Simulation summary

Calculations on ordered Ba0.5Sr0.5O (No. 166) with PBEsol yield an average volume per atom of 19 Å³/atom.